Simulation summary

r2SCAN meta-GGA run on Sr2AgZn3Sn4 in P-4m2 finished: electric field gradient (EFG) Vzz at strontium nuclei = 1.76 ×10²¹ V/m², (Vxx − Vyy)/Vzz at the Sr site = 0.62, absolute value of eQV_zz/h at the strontium nucleus = 13.0 MHz, highest zero-field quadrupole resonance frequency of the Sr nuclei = 2.09 MHz, electric field gradient (EFG) Vzz at silver nuclei = -3.53 ×10²¹ V/m², (Vxx − Vyy)/Vzz at the Ag site = 0.00
r2SCAN meta-GGA run on Ga₂Cu₅Cr in P4/mmm finished: electric field gradient (EFG) Vzz at chromium nuclei = 1.26 ×10²¹ V/m², (Vxx − Vyy)/Vzz at the Cr site = 0.72, absolute value of eQV_zz/h at the chromium nucleus = 4.58 MHz, highest zero-field quadrupole resonance frequency of the Cr nuclei = 2.48 MHz
r2SCAN meta-GGA run on Ga₃CoEr₈ in P6₃mc finished: electric field gradient (EFG) Vzz at cobalt nuclei = 1.80 ×10²¹ V/m², (Vxx − Vyy)/Vzz at the Co site = 0.00, absolute value of eQV_zz/h at the cobalt nucleus = 18.3 MHz, highest zero-field quadrupole resonance frequency of the Co nuclei = 3.93 MHz, electric field gradient (EFG) Vzz at gallium nuclei = 3.50 ×10²¹ V/m², (Vxx − Vyy)/Vzz at the Ga site = 0.63
r2SCAN meta-GGA run on Ni₄ZrSc₂Si₄ in Immm finished: electric field gradient (EFG) Vzz at scandium nuclei = -1.24 ×10²¹ V/m², (Vxx − Vyy)/Vzz at the Sc site = 0.98, absolute value of eQV_zz/h at the scandium nucleus = 6.59 MHz, highest zero-field quadrupole resonance frequency of the Sc nuclei = 1.27 MHz, electric field gradient (EFG) Vzz at zirconium nuclei = 1.30 ×10²¹ V/m², (Vxx − Vyy)/Vzz at the Zr site = 0.27